First-principles data

CuMn5Se8 (F-43m)
functional: DFT (r2SCAN)
d ln M/d ln V: 0.51
inverse volume compressibility: 68.7 GPa